Calculated properties

At the r2SCAN level, cubic FeSi26C27 [F-43m, cubic] shows a net spin moment of 0.07 μB per atom.